First-principles data

Mn2FeCo (I4/mmm), Zn substituting for Mn, 1 in 16
functional: N12
remark: doubtful
density of states within about 0.4 eV of the Fermi energy: 1.113 states/eV per atom
near-E<sub>F</sub> spin polarization: -8.63 %
net spin magnetization integrated over the cell: 7.937 μB
maximum spin magnetic moment on a single atom: 1.978 μB

BaKO<sub>6</sub>Ta<sub>2</sub> (I4/mmm), substitutional nitrogen impurity at the oxygen site, sublattice concentration 1/18
functional: EV93
density of states within about 0.4 eV of the Fermi energy: 0.155 states/eV per atom

Mo<sub>3</sub>Ta<sub>2</sub> (P4/mmm), substitutional niobium impurity at the molybdenum site (site 2 of 4), 8.33% Nb doping
functional: LDA
density of states within about 0.4 eV of the Fermi energy: 0.684 states/eV per atom

C<sub>3</sub>Si<sub>7</sub>Sn<sub>2</sub> (Cm)
functional: vdW-DF2
density of states within about 0.4 eV of the Fermi energy: 0.156 states/eV per atom